| Formula | Space group | Case | Theory | Remark | Result |
|---|---|---|---|---|---|
| Sc4HfTiO10 | Cm | neutral O vacancy (site 5 of 10), 48-atom cell, from the pure elements | HSE06 | doubtful: it includes the strain energy of another functional's geometry | E_f 6.71 eV |
| AgCuZn2 (100) | I-4m2, No. 119 | thickness t = 7.4 Å | r²SCAN | - | mean nearest-neighbour distance 2.593 Å; z_max − z_min of the slab's atomic positions 5.773 Å; separation of the closest pair of atoms 2.521 Å |